With a search for hops corrected in HSE06 (with a learned potential, which alone relaxed some or all structures), we obtain for Gd2Hf2O7 in Fd-3m (ion: Cu, by: interstitial, directions: 1) a HSE06 diffusion barrier for interstitial copper along the most favourable path of 1.32 eV.